Task: estimate the PET-OMat-S (machine-learned potential) result for the (010) surface of HfZrC2 (Pmmn) (9.3 Å film).
Answer: γ_surf 1.7 J/m^2

Task: estimate the GGA-PBEsol result for PtNiGeSi(100) surface (Pmn21) (5.2 Å film).
Answer: γ_surf 1.6 J/m^2

Task: estimate the LDA result for Ga2Al2SiO8(001) surface (C2/m) (22.3 Å film) (remark: doubtful: it includes the strain energy of another functional's geometry).
Answer: γ_surf 2.0 J/m^2

Q: What does GGA-PBEsol give for the (001) surface of TiGe2O6 (C2) (5.9 Å film) (remark: doubtful: it includes the strain energy of another functional's geometry)?
A: The γ_surf is 1.6 J/m^2.

Task: estimate the PET-OMat-S (machine-learned potential) result for L12 PtNi3(111) surface (Pm-3m) (10.6 Å film).
Answer: γ_surf 1.8 J/m^2

Task: estimate the EAM (force field) result for TaNi2(110) surface (I4/mmm) (11.2 Å film).
Answer: γ_surf 2.0 J/m^2

Task: estimate the PET-OMAD-S (machine-learned potential) result for Na2PtO2(010) surface (Immm) (9.3 Å film).
Answer: γ_surf 0.7 J/m^2

Task: estimate the GGA-PBEsol result for the (11-20) surface of FeCoSi4 (R-3m) (5.7 Å film) (remark: doubtful).
Answer: γ_surf 1.9 J/m^2